- gaseous TaO(NH2)3, name: triamidooxotantalum: binary-encounter-Bethe (BEB) theory on Hartree-Fock orbitals with an ωB97M-V threshold (remark: not checked against measurements; Hartree-Fock's electronic state may differ from DFT's) total ionization cross section at an incident electron energy of 10 eV 0.109 Å², total ionization cross section at an incident electron energy of 12 eV 0.446 Å², total ionization cross section at an incident electron energy of 15 eV 1.66 Å², total ionization cross section at an incident electron energy of 20 eV 4.33 Å², total ionization cross section at an incident electron energy of 30 eV 8.31 Å², total ionization cross section at an incident electron energy of 50 eV 11.8 Å²
- gaseous SiCpH, name: (cyclopentadienyl)hydridosilicon: binary-encounter-Bethe (BEB) theory on Hartree-Fock orbitals with an ωB97M-V threshold (remark: not checked against measurements) total ionization cross section at an incident electron energy of 10 eV 0.747 Å², total ionization cross section at an incident electron energy of 12 eV 2.05 Å², total ionization cross section at an incident electron energy of 15 eV 3.80 Å², total ionization cross section at an incident electron energy of 20 eV 6.92 Å², total ionization cross section at an incident electron energy of 30 eV 11.3 Å², total ionization cross section at an incident electron energy of 50 eV 14.6 Å²
- gaseous RuH(CO)2, name: dicarbonylhydridoruthenium: binary-encounter-Bethe (BEB) theory on Hartree-Fock orbitals with an ωB97M-V threshold (remark: not checked against measurements; Hartree-Fock's electronic state may differ from DFT's) total ionization cross section at an incident electron energy of 10 eV 0.312 Å², total ionization cross section at an incident electron energy of 12 eV 0.978 Å², total ionization cross section at an incident electron energy of 15 eV 2.20 Å², total ionization cross section at an incident electron energy of 20 eV 4.22 Å², total ionization cross section at an incident electron energy of 30 eV 7.63 Å², total ionization cross section at an incident electron energy of 50 eV 10.6 Å²
- gaseous SeI, name: selenium monoiodide: binary-encounter-Bethe (BEB) theory on Hartree-Fock orbitals with an ωB97M-V threshold (remark: not checked against measurements) total ionization cross section at an incident electron energy of 10 eV 0.232 Å², total ionization cross section at an incident electron energy of 12 eV 1.01 Å², total ionization cross section at an incident electron energy of 15 eV 2.85 Å², total ionization cross section at an incident electron energy of 20 eV 5.29 Å², total ionization cross section at an incident electron energy of 30 eV 7.91 Å², total ionization cross section at an incident electron energy of 50 eV 9.36 Å²